Calculated properties

At the r²SCAN+rVV10 level, the etch step (*O)3SiF + HCl(g) → (*O)2SiClF + *OH (HCl breaking the Si-O back bond) on a-SiO2 with F at an areal density of 4.1 × 10¹⁴ cm⁻² (at the Si atom initially bonded to one F (1.56 Å) and three O (1.61, 1.62, 1.64 Å), 1.64 Å bond cleaved, 1.45 nm² surface cell) (remark: this method missed its lab check on barriers; one patch of a glass that a learned potential made; one site of one small amorphous model; the surface is metastable, as it has a lower form) shows an activation barrier (from the adsorbed state) of 1.50 eV, a transition-state energy (relative to the separated reactants) of 1.22 eV, a reverse barrier of 1.88 eV and an overall barrier (largest rise from any state to a later one) of 1.50 eV.
At the rev-vdW-DF2//r²SCAN+rVV10 level, the etch step H2O2(g) → H2O (near the surface, with no covalent bond to it) + O (on the site's neighbour Si and a further Si), with the surface's Si-Si parted (the first reaction of H2O2 near the C-Si back bond of (*Si)2(*SiH)CH; C in place of the reacting Si atom) on Si(100)-(2×1), with one H on each dimer atom (1.18 nm² cell) (remark: r2SCAN+rVV10 missed its lab check on barriers; another bond may react more easily) shows an activation barrier (from the adsorbed state) of 0.41 eV, a transition-state energy (relative to the separated reactants) of 0.04 eV, a reverse barrier of 5.29 eV and an overall barrier (largest rise from any state to a later one) of 0.41 eV.
At the HSE06-D3(BJ)//r²SCAN+rVV10 level, the reaction O-H* + O-Al(OiPr)2* → (O)2Al(OiPr)* + iPrOH (later ligand exchange; following O-H* + Al(OiPr)3 → O-Al(OiPr)2* + iPrOH; the grafted Al is bonded to one O and two OH of the surface) on hydroxylated α-Al2O3(0001), with 15.3 bridging OH per nm² (1.37 nm² cell) (remark: r2SCAN+rVV10 missed its lab check on barriers) shows an activation barrier of 0.40 eV, a reverse barrier (from the adsorbed products) of 0.63 eV and an overall barrier (largest rise from any state to a later one, desorption included) of 0.89 eV.
According to HSE06-D3(BJ)//r²SCAN+rVV10, the reaction N-H* + SiMe(OMe)3 → N-SiMe(OMe)2* + MeOH (first ligand exchange) on β-Si3N4(0001) slab with 6.0 NH2 and 6.0 NH surface sites per nm² (in-plane supercell area of 1.50 nm²) (remark: r2SCAN+rVV10 missed its lab check on barriers; a higher saddle may lie on the way) has an activation barrier (from the adsorbed state) of 1.15 eV, a transition-state energy (relative to the separated reactants) of 0.45 eV, a reverse barrier (from the adsorbed products) of 0.74 eV and an overall barrier (largest rise from any state to a later one, desorption included) of 1.15 eV.
According to RPBE//r²SCAN+rVV10, the reaction GeH3SiH3(g) + H* → SiH3* + GeH4(g) (exchange with a surface group; the two bonds swap partners) at a surface Ge atom on H-covered Ge(111) (1.25 nm² cell) (remark: not checked against measurements) has an activation barrier (from the adsorbed state) of 2.18 eV, a transition-state energy (relative to the separated reactants) of 2.34 eV, a reverse barrier (from the adsorbed products) of 2.29 eV and an overall barrier (largest rise from any state to a later one, desorption included) of 2.34 eV.